First-principles data

Task: estimate the ωB97M-V//r2SCAN+rVV10 result for pyridine adsorbed on fluorinated anatase TiO2(001), with 4.7 terminal F per nm² (molecular adsorption, coverage 0.78 nm⁻²) (remark: not checked against measurements; the real surface's reconstruction is left out).
Answer: adsorption energy, defined as E(adsorbate/surface) − E(surface) − E(free adsorbate) -1.44 eV

Task: estimate the HISS result for the B–vacancy pair in C (space group Fd-3m) (net magnetization 1 μB (q = -2), 0 μB (q = -3)) (remark: the pair isn't bound at some charges; an unsure charge correction; such barriers missed their lab check, and real ones can be far lower).
Answer: classical electron capture barrier at charge -2 from the configuration coordinate diagram 0.09 eV and electron capture barrier from Marcus theory (initial charge state -2) 0.05 eV